According to DFT-PBE, Au6CdZrSeS5 [P1] (remark: doubtful: it includes the strain energy of another functional's geometry) has an excess enthalpy over a mechanical mixture of R3 Au6CdZrSe6 and R3 Au6CdZrS6 of 5.623 meV per atom.
According to DFT-PBE, Au6CdZrSe4S2 [No. 1] (remark: doubtful: it includes the strain energy of another functional's geometry) has an excess enthalpy over a mechanical mixture of R3 Au6CdZrSe6 and R3 Au6CdZrS6 of 11.78 meV per atom.